formula  space group  system  theory  remark  result
Li2TiN2  P-3m1  -  PET-OMat-S (machine-learned potential)  -  formation enthalpy -1.11 eV/atom
IrCo2Ga  F-43m  -  vdW-DF  doubtful: it includes the strain energy of another functional's geometry  formation enthalpy -0.01 eV/atom
ZrGaSe  P4/nmm  (100) face, 3.7 Å film  r²SCAN  -  E_surf 0.79 J m⁻²
BaMgCu2Si2  P-3m1  -  HSE  -  formation enthalpy -0.25 eV/atom